## hydroxylated α-cristobalite SiO2(101) (single silanols, 4.9 OH/nm²), band of the O-H stretch of hydrogen-bonded OH bonded to Si (one mode per cell) at the reacting site before the step O-HfCl3* + MeNH2 → O-HfCl2(NHMe)* + HCl (earlier: HfCl4 binds at O-H and loses Cl as HCl), cell area 1.6 nm²
DFT-PBEsol results
remark: not checked against measurements; rough, from few k-points
infrared intensity (per cell, summed over both in-plane directions): 790 km/mol

## β-Si3N4(0001) (NH2: 6.0 nm⁻², NH: 6.0 nm⁻²), band of the antisymmetric Si-C stretch of CH3 bonded to Si (mixed with the rock of CH3 bonded to Si; skeletal bend at Si bonded to two C and two N; the higher in wavenumber of 2 such; one mode per cell) at the reacting site after the step N-H* + SiMe3(NMe2) → N-SiMe2(NMe2)* + CH4, cell area 1.5 nm²
r2SCAN+rVV10 results
remark: not checked against measurements; the product may have lower forms
infrared intensity (per cell, field normal to the surface): 9.5 km/mol

## hydroxylated alpha-Al2O3 (0001) carrying 15.3 × 10¹⁴ bridging OH/cm², band of the bend of OH bonded to two Al (mixed with the bend of OH bonded to two Al and Ti; the 3rd highest in wavenumber of 3 such; 2 modes per cell) at the reacting site after the step O-SiMe3* + TiCl4 → O-TiCl3* + SiMe3Cl (earlier: SiMe3(NMe2) binds at O-H and loses NMe2 as HNMe2), cell area 1.4 nm²
rev-vdW-DF2 results
remark: not checked against measurements; the product may have lower forms; less sure, as it couples to atoms that were held
infrared intensity (per cell, field normal to the surface): 28 km/mol

## aminated monoclinic HfO2(001) with 3.8 bridging NH2 and 3.8 bridging OH per nm², band of the rock of NH2 bonded to two Hf (2 modes per cell) at the reacting site after the step N-H* + HfCl4 → N-HfCl3* + HCl, cell area 1.1 nm²
DFT-PBEsol results
remark: not checked against measurements; the product may have lower forms; less sure, as it couples to atoms that were held; rough, from few k-points
infrared intensity (per cell, summed over both in-plane directions): 130 km/mol

## bare Ru(0001), band of the W-F stretch of F bonded to Ru and W (the higher in wavenumber of 2 such; one mode per cell) at the reacting site before the step WF5* → WF4* + F* (earlier: WF6 dissociates at its bond to F), 1.0 nm² cell
r2SCAN+rVV10 results
remark: not checked against measurements
infrared intensity (per cell, field normal to the surface): 0.1 km/mol

## H–Si(100)(2×1) with one Si–H bond per dimer atom, band of the antisymmetric deformation of CH3 bonded to C (2 modes per cell) at the reacting site after the step Si-H* + Ru(EtCp)(dmpd) → Si-Ru(EtCp)* + Hdmpd (dmpd = 2,4-dimethylpentadienyl), cell area 1.2 nm²
r2SCAN+rVV10 results
remark: not checked against measurements; the product may have lower forms
infrared intensity (per cell, field normal to the surface): 1.2 km/mol